We ran r2SCAN on a Cd-for-Ga substitution (Cd(Ga)) (14-fold site) in Ga₂CuRh₄Y (P4/mmm) (substituted fraction x = 1/8) and found that its ΔE_sub is 1.15 eV. When a Cl-for-Se substitution (Cl(Se)) in HgCd₂SeTe₂ (Cmc2₁) (substituted fraction x = 1/6) is calculated with PBEsol (remark: doubtful: it relaxed to a cell whose proportions differ from the given one's by over 8%), the ΔE_sub is 0.04 eV.